DFT results

At the r²SCAN level, Cu2GeSe4Sr (Ama2) shows a position of the strongest Raman peak of 186 cm^-1, an area % of the strongest Raman peak of 39, a differential Raman cross section per unit volume of the strongest line of 16000 ×10⁻⁹ per cm per sr, a Raman scattering efficiency integrated over the whole spectrum of 40000 ×10⁻⁹ per cm per sr and an average electronic contribution to the dielectric constant of 8.22.

According to r²SCAN, Zn2InSbO6 (R3) has a position of the strongest Raman peak of 701 cm^-1, an area % of the strongest Raman peak of 37, a differential Raman cross section per unit volume of the strongest line of 110 ×10⁻⁹ per cm per sr, a Raman scattering efficiency integrated over the whole spectrum of 310 ×10⁻⁹ per cm per sr and an average electronic contribution to the dielectric constant of 4.30.

At the r²SCAN level, C15 HfNi2 (Fd-3m) shows a position of the strongest Raman peak of 131 cm^-1.

At the r²SCAN level, BaBiSbO6 (P-31c) shows a position of the strongest Raman peak of 588 cm^-1, an area % of the strongest Raman peak of 72, a differential Raman cross section per unit volume of the strongest line of 690 ×10⁻⁹ per cm per sr, a Raman scattering efficiency integrated over the whole spectrum of 950 ×10⁻⁹ per cm per sr and an average electronic contribution to the dielectric constant of 3.63.